Calculated properties

rocksalt RbH (#225), (110) surface, 6.3 Å slab; PET-OMAD-S (machine-learned potential); specific surface energy 0.27 J m-2
GeBi2Te4, As substituting for Te (next to 3 Bi) in a sheet, 1 in 16; r2SCAN (remark: doubtful: it includes the strain energy of another functional's geometry); ΔE_sub 0.80 eV
manganese sulfide MnS (#166); r²SCAN0; computed maximum bandgap in the neighbourhood of the Fermi energy 4.069 eV; computed E_gap (HOMO-LUMO) 4.069 eV; largest on-site spin moment 4.440 Bohr magnetons [experimental value: MnS (α, Fm-3m): ordered moment = 5 μB (for Mn, low temperature, neutron diffraction)]
Mg-Al compound MgAl7 (#166); revPBE+D3(BJ); DOS near E_F (about ±0.4 eV) 0.360 states/eV per atom
Cs2PtH3F3 (#42), (110) surface, 12.4 Å slab; PET-MAD-S 1.6 (machine-learned potential); specific surface energy 0.20 J m-2
hafnium zirconium nitride HfZr3N4 (#221); PET-OMat-S (machine-learned potential); volume per atom 12.0 Å3/atom
YNaOS (#156), (11-20) surface, 4.2 Å slab; HSE06@PBE; computed smallest direct gap 3.960 eV
Cs3RbCl4 (Cmmm), neutral Cs-on-Rb antisite, 32-atom cell, from the pure elements; LDA (remark: doubtful: it includes the strain energy of another functional's geometry); energy of formation -0.26 eV